Computed values

## LuCuO2 in P63/mmc
PBEsol results
formation energy: -2.40 eV per atom

## CaCuOS in P6₃mc, No. 186
r2SCAN results
formation energy: -1.63 eV per atom